Computed values

With HISS+SOC, we obtain for Ca2 O4 Pt1 in Pbam an electron band mass of 0.89 m_0.
Calculations on the (010) face of Al2 As1 In3 P4 in Imm2 (slab thickness = 4.1 Å) with DFT (PBEsol) yield an average nearest-neighbor distance of 2.402 Å, a slab thickness between the outermost nuclei of 3.708 Å and a minimum nearest-neighbour distance of 2.294 Å.